Simulation summary

Within r2SCAN, an In atom (neighbours O at 2.12, 2.13, 2.13 and 2.16 Å; H at 1.78 Å; nearest metal Zn at 3.03 Å; 1.78 Å from the defect) at an O vacancy holding one H (charge -1; as H on metal; the missing O was bonded to 3 In; nearest metals In at 1.9 Å, In at 2.0 Å, In at 2.7 Å, Zn at 3.0 Å and Zn at 3.1 Å) in In-Zn-O in the amorphous phase (In:Zn at. ratio 2:1) (remark: such values missed their lab check, which had only other elements; a learned potential made the glass; it may ionize in a larger cell; metals trap two of the electrons, and in HSE06 such forms are almost never as stable as charge +1) is found to have a C_Q(¹¹⁵In) of -155 MHz and an asymmetry parameter of the nuclear quadrupole interaction of 0.65. An In atom (bonded to 6 O at 2.05 to 2.40 Å) in amorphous In-Ga-Zn oxide (In:Ga:Zn = 3:2:1) (defect-free, quenched sample 4) was studied in LAK on r2SCAN geometries (remark: such values missed their lab check, which had only other elements; a learned potential made the glass), where its C_Q(¹¹⁵In) equals -234 MHz. An In atom (bonded to 6 O at 2.06 to 2.61 Å) in In-Zn-O in the amorphous phase (In:Zn at. ratio 1:2) (pristine, quenched model 6) was studied in r2SCAN with semicore states (remark: such values missed their lab check, which had only other elements; a learned potential made the glass), where its C_Q(¹¹⁵In) equals -229 MHz. Within r2SCAN, an In atom (bonded to 5 O; 3.23 Å from the defect) at an O vacancy holding one H (charge -1; as H on metal; the missing O was bonded to 1 In and 2 Ga; nearest metals In at 1.5 Å, Ga at 2.1 Å, Ga at 2.1 Å, In at 3.2 Å and Ga at 3.4 Å) in amorphous In-Ga oxide (In:Ga = 2:1) (remark: such values missed their lab check, which had only other elements; a learned potential made the glass; the structure isn't a minimum in HSE06; it may ionize in a larger cell; metals trap two of the electrons, and in HSE06 such forms are almost never as stable as charge +1) is found to have a C_Q(¹¹⁵In) of -186 MHz and an asymmetry parameter of the nuclear quadrupole interaction of 0.73. An In atom (bonded to 6 O at 2.10 to 2.42 Å) in In-Ga-O in the amorphous phase (In:Ga at. ratio 3:1) (pristine, quenched model 7) was studied in r2SCAN with semicore states (remark: such values missed their lab check, which had only other elements; a learned potential made the glass; the sign means little, as η is near 1), where its C_Q(¹¹⁵In) equals -235 MHz. Within LAK on r2SCAN geometries, an In atom (bonded to 5 O at 2.08 to 2.26 Å) (the lower in coupling of 2 such) in amorphous In-Ga oxide (In:Ga = 1:1) (defect-free, quenched sample 8) (remark: such values missed their lab check, which had only other elements; a learned potential made the glass) is found to have a C_Q(¹¹⁵In) of 202 MHz. Within r2SCAN, an In atom (bonded to 6 O; to 5 O without the defect; 2.84 Å from the defect) at interstitial H (charge +1; as a hydroxyl; nearest metals In at 2.6 Å, In at 2.7 Å, In at 2.8 Å, Zn at 3.0 Å and In at 3.1 Å) in In-Zn-O in the amorphous phase (In:Zn at. ratio 1:1) (remark: such values missed their lab check, which had only other elements; a learned potential made the glass) is found to have a C_Q(¹¹⁵In) of -183 MHz and an asymmetry parameter of the nuclear quadrupole interaction of 0.71. An In atom (bonded to 5 O; 3.73 Å from the defect) at an O vacancy holding one H (charge -1; as H on metal; the missing O was bonded to 2 In and 2 Zn; nearest metals In at 1.7 Å, In at 2.0 Å, Zn at 2.3 Å, Zn at 2.9 Å and Ga at 3.6 Å) in amorphous oxide with a metal composition of In:Ga:Zn = 5:1:3 was studied in LAK on r2SCAN geometries (remark: such values missed their lab check, which had only other elements; a learned potential made the glass; it may ionize in a larger cell; metals trap two of the electrons, and in HSE06 such forms are almost never as stable as charge +1), where its C_Q(¹¹⁵In) equals 150 MHz. Within r2SCAN with semicore states, an In atom (bonded to 5 O at 2.03 to 2.32 Å) in amorphous oxide with a metal composition of In:Ga:Zn = 10:1:1 (pristine, quenched model 5) (remark: such values missed their lab check, which had only other elements; a learned potential made the glass) is found to have a C_Q(¹¹⁵In) of 336 MHz. An In atom (bonded to 7 O at 2.08 to 2.62 Å) in In-Ga-O in the amorphous phase (In:Ga at. ratio 1:2) (pristine, quenched model 7) was studied in LAK on r2SCAN geometries (remark: such values missed their lab check, which had only other elements; a learned potential made the glass), where its C_Q(¹¹⁵In) equals -261 MHz. Within r2SCAN, an In atom (bonded to 6 O; 3.51 Å from the defect) at an O vacancy (charge +2; the missing O was bonded to 4 In; nearest metals In at 2.1 Å, In at 2.3 Å, In at 2.6 Å, In at 2.7 Å and In at 3.3 Å) in amorphous In2O3 (remark: such values missed their lab check, which had only other elements; a learned potential made the glass) is found to have a C_Q(¹¹⁵In) of 146 MHz and an asymmetry parameter of the nuclear quadrupole interaction of 0.47. An In atom (bonded to 5 O; 3.22 Å from the defect) at interstitial H (charge -1; as H on metal; nearest metals In at 1.9 Å, In at 2.0 Å, Zn at 2.7 Å, In at 3.2 Å and In at 3.4 Å) in In-Zn-O in the amorphous phase (In:Zn at. ratio 5:1) was studied in LAK on r2SCAN geometries (remark: such values missed their lab check, which had only other elements; a learned potential made the glass; usually not the lowest form at this charge), where its C_Q(¹¹⁵In) equals -298 MHz. Within r2SCAN, an In atom (with a share of the trapped electrons; neighbours O at 2.23, 2.25, 2.25, 2.27 and 2.35 Å; nearest metal Zn at 2.96 Å; 1.68 Å from the defect) at an O vacancy (charge 0; the missing O was bonded to 2 In and 1 Zn; nearest metals In at 1.7 Å, In at 1.9 Å, Zn at 2.0 Å, Zn at 2.9 Å and Ga at 3.6 Å) in amorphous oxide with a metal composition of In:Ga:Zn = 2:1:2 (remark: such values missed their lab check, which had only other elements; a learned potential made the glass) is found to have a C_Q(¹¹⁵In) of -111 MHz and an asymmetry parameter of the nuclear quadrupole interaction of 0.59. An In atom (neighbours O at 2.04, 2.15, 2.16 and 2.28 Å; H at 1.86 Å; nearest metal Ga at 3.23 Å; 1.86 Å from the defect) at an O vacancy holding two H (charge 0; as two H on metals; the missing O was bonded to 2 In, 1 Ga and 1 Zn; nearest metals In at 2.0 Å, In at 2.2 Å, Ga at 2.3 Å, Zn at 2.8 Å and Ga at 3.3 Å) in amorphous oxide with a metal composition of In:Ga:Zn = 3:1:2 was studied in LAK on r2SCAN geometries (remark: such values missed their lab check, which had only other elements; a learned potential made the glass; includes a lasting rearrangement of the glass), where its C_Q(¹¹⁵In) equals 165 MHz and its asymmetry parameter of the nuclear quadrupole interaction equals 0.32. An In atom (bonded to 5 O; to 4 O without the defect; 3.90 Å from the defect) at an O vacancy (charge 0; the missing O was bonded to 2 Ga and 1 Zn; nearest metals Ga at 0.9 Å, Ga at 2.0 Å, Zn at 2.2 Å, Zn at 2.9 Å and Ga at 3.2 Å) in amorphous In-Ga-Zn oxide (In:Ga:Zn = 2:3:1) was studied in LAK on r2SCAN geometries (remark: such values missed their lab check, which had only other elements; a learned potential made the glass; includes a lasting rearrangement of the glass), where its C_Q(¹¹⁵In) equals -267 MHz. Within r2SCAN, an In atom (bonded to 5 O; 3.17 Å from the defect) at interstitial H (charge +1; as a hydroxyl; nearest metals Zn at 2.3 Å, Zn at 2.4 Å, Zn at 2.5 Å, Zn at 2.6 Å and Zn at 3.1 Å) in amorphous In-Zn oxide (In:Zn = 1:5) (remark: such values missed their lab check, which had only other elements; a learned potential made the glass) is found to have a C_Q(¹¹⁵In) of -172 MHz and an asymmetry parameter of the nuclear quadrupole interaction of 0.51.